RbY2CsS4 (space group P-6m2) | BEEF-vdW | E_form -1.96 eV atom⁻¹
ScBr2I (space group C2/m) | rVV10 | E_form -1.89 eV atom⁻¹
intermetallic In2GaBi3 (space group Cm) | PBEsol | E_form 0.04 eV atom⁻¹
intermetallic Y2CuNi (space group P4/mmm) | PBEsol | E_form -0.29 eV atom⁻¹
intermetallic CaAuZn2 (space group R3m) | r2SCAN+SOC | E_form -0.45 eV atom⁻¹
VTa2W3 (space group P4/mmm) | r2SCAN | E_form -0.06 eV atom⁻¹
SrCaO4 (space group C2) | RPA@r2SCAN | E_form -2.17 eV atom⁻¹
PtGeS (space group P213) | r2SCAN | E_form -0.67 eV atom⁻¹